First-principles data

We ran SevenNet-0 (machine-learned potential) on a N atom occupying an O lattice site (N_O) in thenardite (Na2SO4) [Fddd] (1-in-16 replacement) and found that its energy of substitution is 4.64 eV.
We ran r2SCAN+rVV10 on a vanadium atom occupying a Ti lattice site in HfTiCN [I-4m2] (1-in-8 replacement) (remark: doubtful: it includes the strain energy of another functional's geometry) and found that its energy of substitution is 1.61 eV.